Calculated properties

PET-OMat-S+D3(BJ) (machine-learned potential) predicts that cubic ordered Mg$_{0.75}$Zn$_{0.25}$O (Pm$\bar{3}$m, no. 221) (at a pressure of 15 GPa) has a mean lattice thermal conductivity at 300 K of 42.00 W/(m K) and a mean lattice thermal conductivity at 300 K with a single isotope of each element of 45.22 W/(m K). DFT-r2SCAN gives rhombohedral CuBeP (R$\bar{3}$m, no. 166) (remark: doubtful: two programs disagree under PBEsol) a mean lattice thermal conductivity at 300 K of 4.933 W/(m K), a lattice thermal conductivity along the c axis at 300 K of 4.231 W/(m K) and a mean lattice thermal conductivity at 300 K with a single isotope of each element of 4.951 W/(m K).